DFT results

According to DFT-r2SCAN, InP [#216] (under [221] uniaxial tensile stress) has a ΔV/V0 at 15% tensile strain of 6.9 %, a ΔV/V0 at 17.5% tensile strain of 7.7 %, a ΔV/V0 at 20% tensile strain of 8.6 % and a ΔV/V0 at 22.5% tensile strain of 9.5 %. At the RPBE level, S substituting for Si at the coincidence interface of tetragonal MoSi2(110) with Ti(0001) (Γ = 1/0.71 atoms/nm², 4:9 interface supercell, twisted by 0.1°, Ti lattice strained 2.8% and 2.5%) (remark: not checked against measurements; an idealized interface, with no sites tried inside the Ti; a lower structure may exist; a lower, rearranged form isn't counted) shows a minimum segregation energy over all sites, relative to a substitutional site in bulk MoSi₂ (negative if bound) of -1.61 eV. At the r²SCAN+SOC level, LuRh [Pm-3m] (r2SCAN structure) shows a specific Sharvin conductance, (001) plane of 0.422 ×10¹⁵ S/m², a specific Sharvin conductance, (110) plane of 0.447 ×10¹⁵ S/m² and a specific Sharvin conductance, (111) plane of 0.454 ×10¹⁵ S/m². According to PBEsol ΔSCF on r²SCAN+rVV10 geometries, a Si atom (in C4H12NSi; bonded to 2 C and N, and to N of the surface) of reacted SiMe2(NMe2)2 (split into C4H12NSi (on Al and N) and C2H6N (on Al)) on bare AlN(10-10) (coverage 1.08 per nm²) (remark: not checked against measurements; other products may be lower) has a Si 2p3/2 core-electron binding energy shift (ΔCEBE) relative to Si attached to 2 N and 2 C in gaseous (Me2N)2SiMe2 of 0.19 eV. At the HSE06 + Boltzmann transport with a constant relaxation time level, Y₅Pt₃ [#193] (structure optimized with r2SCAN) (remark: the same calculation in r2SCAN missed its lab check on Hall coefficients for a constant mean free path; the mean Hall coefficient's sign depends on the scattering that is assumed; so anisotropic that a polycrystal's value can lie far from the mean) shows an ordinary Hall coefficient for B ∥ a and ωcτ ≪ 1 at 295 K (RH < 0 for electrons) of 0.754 ×10⁻¹⁰ m³/C, a low-field ordinary RH (295 K, H ∥ c) of 1.02 ×10⁻¹⁰ m³/C and an ordinary ⟨RH⟩ (295 K, B → 0, orientation average) of 0.844 ×10⁻¹⁰ m³/C. According to rev-vdW-DF2, Rh(acac)2(ad) → Rh(CH₃C(O)CHC(CH₂)O)(acac)(ad) + H(ad) on the (111) face of rhodium (acac: acetylacetonate) (remark: this method missed its lab check) has an activation energy from the adsorbed reactant of 0.42 eV. At the optB88-vdW//rev-vdW-DF2 level, SiI(CH3)3 adsorbed on Mo(110) (remark: the same calculation in rev-vdW-DF2 missed its lab check) shows a surface binding energy of the adsorbate, Eb (negative if bound) of -1.17 eV and an E_form using CH₄, SiH₄, HI and H₂ gases as references of -1.40 eV. According to PBEsol ΔSCF on r²SCAN+rVV10 geometries, a surface O atom (bonded to Ga, and to C of the adsorbate; 0.4 Å above the adsorbate-free surface's top heavy atom) beside intact adsorbed W(CO)6 on bare, unpassivated amorphous InGaZnO₄ (surface coverage 0.86 nm⁻²) (remark: its lab check passed, but had no case like this; one small patch, and a learned potential made the glass; a bond of the surface opens) has an EB(O 1s) (adsorbate-free surface E_vac = 0, calibrated to one experimental line) of 537.76 eV and a XPS chemical shift of O 1s from the substrate component of 1.68 eV.